Mg9 Si5 (P6_3/m) by optPBE-vdW => formation energy -0.14 eV atom⁻¹
Ga3 Pt5 (Pbam) by HSE06 => formation energy -0.75 eV atom⁻¹
Rb2LiAlH6 (Fm-3m) by PBEsol => formation energy -0.29 eV atom⁻¹
Cd1 Pt10 Sb1 Si2 (I4/mmm) by PET-OMat-S (machine-learned potential) => formation energy -0.45 eV atom⁻¹
V2Nb3Ta2C7 (R3m) by SevenNet-0 (machine-learned potential) => formation energy -0.52 eV atom⁻¹
Ni5AsTe2 (I4/mmm) by HSE06+D3(BJ) (remark: doubtful: it includes the strain energy of another functional's geometry) => formation energy -0.26 eV atom⁻¹
Ag2 Au1 Ga1 La4 (R-3m) by PET-OMAD-S (machine-learned potential) => formation energy -0.56 eV atom⁻¹
Co2 Ni1 Te6 (P-31m), 2D form, 1 layer by rVV10 => formation energy 0.02 eV atom⁻¹
Ni2 Sn1 Zr1 (P6_3/mmc) by PBEsol => formation energy -0.58 eV atom⁻¹
potassium fluoride (KF) (Pm-3m) by HSE06 => formation energy -2.71 eV atom⁻¹; vs expt.: KF (Fm-3m): formation enthalpy = -567.3 kJ/mol (298 K)
CaAg2In (Fm-3m) by PBEsol => formation energy -0.31 eV atom⁻¹
Cs1 Se3 Sn1 (P-1) by HSE06 => formation energy -0.78 eV atom⁻¹
Ni1 Sc1 Sn1 (P-62m) by MACE-MPA-0 (machine-learned potential) => formation energy -0.65 eV atom⁻¹
ytterbium(II) bromide (YbBr2) (Pbcn) by PBEsol => formation energy -2.03 eV atom⁻¹
Ca1 Cs1 H4 Rb1 (Cmcm) by r2SCAN+rVV10 (remark: doubtful: it includes the strain energy of another functional's geometry) => formation energy -0.46 eV atom⁻¹
Ag3 Fr4 Na1 S4 (C2/m) by PET-MAD-S 1.6+D3(BJ) (machine-learned potential) => formation energy -0.84 eV atom⁻¹
Cu2 Hf1 Rb2 Te4 (C2/m) by LDA (remark: doubtful: it includes the strain energy of another functional's geometry) => formation energy -0.69 eV atom⁻¹
O9 Sr3 Ta2 Ti1 (P-3m1) by OFR2 (remark: doubtful: it includes the strain energy of another functional's geometry) => formation energy -3.12 eV atom⁻¹
Au1 Ga1 Se2 (I-42m) by PET-OMAD-S (machine-learned potential) => formation energy -0.30 eV atom⁻¹
Pb12 S10 Se1 Te1 (C2/m) by r2SCAN => formation energy -0.64 eV atom⁻¹
Ba2AgZn3Sb4 (P-4m2) by PBEsol => formation energy -0.50 eV atom⁻¹
Se1 Ta2 (P4/nmm), 2D form, 1 layer by r2SCAN+D3(BJ) => formation energy -0.44 eV atom⁻¹
Hf4N (Cmmm) by PBEsol => formation energy -0.78 eV atom⁻¹
Ag2 Cr1 O16 Sc2 W3 (P-4m2) by MS0 (remark: doubtful: it includes the strain energy of another functional's geometry) => formation energy -2.10 eV atom⁻¹